Computed values

| compound | space group | case | theory | result |
|---|---|---|---|---|
| intermetallic CrRu8 | I4/mmm | - | MACE-MPA-0 (machine-learned potential) | wavenumber of the lowest-lying optical phonon at the Brillouin zone centre (negative if imaginary) 127.0 1/cm |
| Ba3Hf2O7 | I4/mmm | - | r2SCAN | CBM effective mass 0.52 m_0 |
| zirconium nitride Zr4N3 | R3m | +1.6% biaxial strain in the (0001) plane | MACE-MPA-0 (machine-learned potential) | strain energy Es 7.593 meV atom⁻¹; ⟨σ∥⟩ (tension positive) 5.330 GPa |
| mercury zinc telluride Hg3Zn4Te7 | R3m | -1.5% biaxial strain in the (0001) plane | r2SCAN | a-axis lattice constant 4.390 Å; length of lattice vector c 77.59 Å; mass per unit volume 6.755 g/cc; mean nearest-neighbor separation 2.688 Å; minimum first-shell distance around Te 2.632 Å; longest Te bond length in the first coordination shell 2.808 Å |